## As substituting for one Al atom in the outermost atomic layer of Al-terminated Al3Ta(110)
r2SCAN+rVV10 on rescaled rev-vdW-DF2 geometries results
remark: the same calculation in rev-vdW-DF2 missed its lab check on pure metals
ΔE_sub (As from AsH3(g) − 3/2 H2(g), Al to Al(s)): -1.01 eV
impurity segregation energy, E(this site) − E(same site type 5.3 Å deep): -1.38 eV

## single Pt dopant replacing a host atom 2.2 Å under the Ir(111) surface
RPBE on rescaled rev-vdW-DF2 geometries results
remark: the same calculation in rev-vdW-DF2 missed its lab check on pure metals
energy to replace one iridium atom with platinum using the elemental solids as reservoirs: 0.28 eV
impurity segregation energy, E(this site) − E(same site type 4.4 Å deep): 0.06 eV

## single Sn dopant replacing a host atom 2.2 Å under the Rh(111) surface
r2SCAN+rVV10 on rescaled rev-vdW-DF2 geometries results
remark: the same calculation in rev-vdW-DF2 missed its lab check on pure metals; the slab may have a lower magnetic state
E_f(Sn_Rh) with μ_Sn from solid α-Sn and μ_Rh from solid Rh: -0.84 eV
impurity segregation energy, E(this site) − E(same site type 4.3 Å deep): -0.29 eV

## Zn in place of one Ni atom 4.2 Å below the Al/Ni-terminated NiAl(110) surface
RPBE on rescaled rev-vdW-DF2 geometries results
remark: the same calculation in rev-vdW-DF2 missed its lab check on pure metals
formation energy of substitutional Zn on the Ni site, referenced to solid Zn and ferromagnetic solid Ni: 1.49 eV

## Al in place of one Sc atom 4.9 Å below the Al/Sc-terminated Al3Sc(111) surface
BEEF-vdW on rescaled rev-vdW-DF2 geometries results
remark: the same calculation in rev-vdW-DF2 missed its lab check on pure metals
energy to replace one scandium atom with aluminum using the elemental solids as reservoirs: 2.59 eV

## Si-terminated NiSi2(111) surface with one Si atom at 1.4 Å depth replaced by Ga
RPBE on rescaled rev-vdW-DF2 geometries results
remark: the same calculation in rev-vdW-DF2 missed its lab check on pure metals
ΔE_sub (Ga from GaH3(g) − 3/2 H2(g), Si to Si(s)): -1.08 eV
impurity segregation energy, E(this site) − E(same site type 4.6 Å deep): 0.26 eV

## gallium incorporated substitutionally at one lattice site 4.0 Å into ferromagnetic nickel from its (111) surface
rev-vdW-DF2 results
remark: this method missed its lab check on pure metals
Ga-for-Ni substitutional energy with μ(Ga) = E(GaH3, gas) − (3/2)E(H2, gas) and μ(Ni) = E(FM bulk Ni) per atom: -2.46 eV

## one F atom in Pt(111) (substitutional site, top surface layer), relaxed F position: off-site
r2SCAN+rVV10 on rescaled rev-vdW-DF2 geometries results
remark: the same calculation in rev-vdW-DF2 missed its lab check on pure metals
formation energy of substitutional F on the Pt site relative to HF(g) − 1/2 H2(g) and Pt(s): 1.40 eV
impurity segregation energy, E(this site) − E(same site type 4.6 Å deep): -1.46 eV

## Zn in place of one Al atom in the top plane of the Al/Ir-terminated IrAl(110) surface
BEEF-vdW on rescaled rev-vdW-DF2 geometries results
remark: the same calculation in rev-vdW-DF2 missed its lab check on pure metals
energy to replace one aluminum atom with zinc using the elemental solids as reservoirs: 1.02 eV
impurity segregation energy, E(this site) − E(same site type 4.4 Å deep): -0.31 eV

## Ni in place of one Si atom 3.0 Å below the Co/Si-terminated CoSi(100) surface
rev-vdW-DF2 results
remark: this method missed its lab check on pure metals; the clean slab may be magnetic
substitutional formation energy referenced to ferromagnetic solid Ni and to solid Si: 1.58 eV

## Ge_Al defect 2.7 Å beneath the Al-terminated (110) surface of γ-TiAl, Miller indices in the 4-atom cell setting
RPBE on rescaled rev-vdW-DF2 geometries results
remark: the same calculation in rev-vdW-DF2 missed its lab check on pure metals
energy to replace one aluminum atom with germanium using the elemental solids as reservoirs: -0.10 eV
impurity segregation energy, E(this site) − E(same site type 5.5 Å deep): 0.05 eV

## Pt in place of one Si atom in the top plane of the Si-terminated hexagonal MoSi2(10-11) surface
RPBE on rescaled rev-vdW-DF2 geometries results
remark: the same calculation in rev-vdW-DF2 missed its lab check on pure metals
energy to replace one silicon atom with platinum using the elemental solids as reservoirs: 0.38 eV
impurity segregation energy, E(this site) − E(same site type 4.5 Å deep): -0.88 eV

## Zn in place of one Ru atom 4.2 Å below the Ru(0001) surface
BEEF-vdW on rescaled rev-vdW-DF2 geometries results
remark: the same calculation in rev-vdW-DF2 missed its lab check on pure metals
energy to replace one ruthenium atom with zinc using the elemental solids as reservoirs: 0.42 eV

## In in place of one Pd atom in the top plane of the Pd(111) surface
RPBE on rescaled rev-vdW-DF2 geometries results
remark: the same calculation in rev-vdW-DF2 missed its lab check on pure metals
ΔE_sub (In from InH3(g) − 3/2 H2(g), Pd to Pd(s)): -3.83 eV
impurity segregation energy, E(this site) − E(same site type 4.5 Å deep): -0.24 eV

## P_Nb defect 3.3 Å beneath the Si-terminated (10-12) surface of NbSi2, relaxed P position: off-site
RPBE on rescaled rev-vdW-DF2 geometries results
remark: the same calculation in rev-vdW-DF2 missed its lab check on pure metals; metastable, as a structure with a displaced host atom lies lower
ΔE_sub (P from PH3(g) − 3/2 H2(g), Nb to Nb(s)): 3.48 eV

## boron replacing one titanium atom 2.8 Å below the C54 TiSi2(131) surface terminated by silicon and titanium, lattice parameters a < b < c, B moves off the lattice site on relaxation
BEEF-vdW on rescaled rev-vdW-DF2 geometries results
remark: the same calculation in rev-vdW-DF2 missed its lab check on pure metals; a host atom moved far off its site; metastable, as the impurity lies lower away from the site
ΔE_sub (B from BH3(g) − 3/2 H2(g), Ti to Ti(s)): 3.19 eV

## Al-terminated Al3Ti(110) surface with one Al atom at 1.1 Å depth replaced by C, relaxed C position: off-site
BEEF-vdW on rescaled rev-vdW-DF2 geometries results
remark: the same calculation in rev-vdW-DF2 missed its lab check on pure metals
formation energy of substitutional C at the Al site with respect to CH4(g) − 2 H2(g) and Al(s): 3.50 eV
impurity segregation energy, E(this site) − E(same site type 4.0 Å deep): 0.09 eV

## Ni substituting for one Si atom in the outermost atomic layer of Si-terminated Mo3Si(110)
rev-vdW-DF2 results
remark: this method missed its lab check on pure metals
substitutional formation energy referenced to ferromagnetic solid Ni and to solid Si: 1.86 eV
impurity segregation energy, E(this site) − E(same site type 3.2 Å deep): 0.84 eV

## W in place of one Zr atom 4.3 Å below the Si-terminated ZrSi2(021) surface, axes c < a < b
RPBE on rescaled rev-vdW-DF2 geometries results
remark: the same calculation in rev-vdW-DF2 missed its lab check on pure metals
energy to replace one zirconium atom with tungsten using the elemental solids as reservoirs: 2.24 eV
impurity segregation energy, E(this site) − E(same site type 4.6 Å deep): -0.04 eV

## boron in place of an titanium atom in amorphous TiN, site average
RPBE on r2SCAN geometries results
remark: not checked against measurements; a learned potential made the glass
substitutional formation energy referenced to bulk B and bulk Ti: 2.53 eV

## one Mg atom in Cu(100) (substitutional site, top surface layer)
r2SCAN+rVV10 on rescaled rev-vdW-DF2 geometries results
remark: the same calculation in rev-vdW-DF2 missed its lab check on pure metals
energy to replace one copper atom with magnesium using the elemental solids as reservoirs: -0.73 eV
impurity segregation energy, E(this site) − E(same site type 5.4 Å deep): -0.79 eV

## Al-terminated RuAl(100) surface with one Al atom at 5.8 Å depth replaced by Br
BEEF-vdW on rescaled rev-vdW-DF2 geometries results
remark: the same calculation in rev-vdW-DF2 missed its lab check on pure metals
formation energy of substitutional Br on the Al site relative to HBr(g) − 1/2 H2(g) and Al(s): 4.76 eV

## Mg in place of one Ti atom 4.5 Å below the Ti(0001) surface
RPBE on rescaled rev-vdW-DF2 geometries results
remark: the same calculation in rev-vdW-DF2 missed its lab check on pure metals; magnetic, but relaxed without spin
energy to replace one titanium atom with magnesium using the elemental solids as reservoirs: 0.41 eV

## Al in place of one Ru atom 4.2 Å below the Ru/Si-terminated CsCl-type RuSi(110) surface
r2SCAN+rVV10 on rescaled rev-vdW-DF2 geometries results
remark: the same calculation in rev-vdW-DF2 missed its lab check on pure metals
energy to replace one ruthenium atom with aluminum using the elemental solids as reservoirs: 2.58 eV